DFT results

Within r²SCAN+D3(BJ)-ATM, a Ba atom occupying a Ca lattice site in CaF2 in Pnma (1 in every 8 substituted) is found to have an energy of substitution of 0.81 eV.